Computed values

Co3O4Sr (#123) by r²SCAN => density of states within about 0.2 eV of the Fermi level 0.283 states/eV per atom, largest spin moment on one atom 2.665 μB
OSY2Zr6 (#225) by PBEsol => density of states within about 0.2 eV of the Fermi level 0.726 states/eV per atom
Ni3S4Sn (#215) by vdW-DF-C09 => density of states within about 0.2 eV of the Fermi level 0.897 states/eV per atom, shear modulus (Hill average) 31.50 GPa, Young's modulus (Hill average) 82.27 GPa, elastic constant C11 118.6 GPa, elastic constant C12 46.73 GPa, elastic constant C44 28.85 GPa
Co2ErZr (#225) by HSE06 => density of states within about 0.2 eV of the Fermi level 0.358 states/eV per atom, spin polarisation near the Fermi level 35.40 %, largest spin moment on one atom 2.751 μB
CuO (#160), +2.4% equibiaxial strain in (0001) by r²SCAN => density of states within about 0.2 eV of the Fermi level 1.258 states/eV per atom, energy relative to the unstrained cell 5.521 meV/atom, mean in-plane stress, positive in tension 3.588 GPa
CSe2 (#164) by HSE06 => density of states within about 0.2 eV of the Fermi level 0.481 states/eV per atom, mean Fermi velocity 7.452 10⁵ m/s
AsBiHgSe (#160), constrained to the HgInAsSe lattice by rMGGAC => density of states within about 0.2 eV of the Fermi level 0.099 states/eV per atom
Ag5NiSn2 (R3m) by MS-PBEl => density of states within about 0.2 eV of the Fermi level 0.344 states/eV per atom
Ag2Ni2W (#12) by mBEEF => density of states within about 0.2 eV of the Fermi level 0.355 states/eV per atom
AgIn5Ni3 (#119) by WC => density of states within about 0.2 eV of the Fermi level 0.510 states/eV per atom
C3SiTiW (#156) by PBEsol+SOC => density of states within about 0.2 eV of the Fermi level 0.391 states/eV per atom
Au2Ga2Sn (#156) by OFR2 => density of states within about 0.2 eV of the Fermi level 0.430 states/eV per atom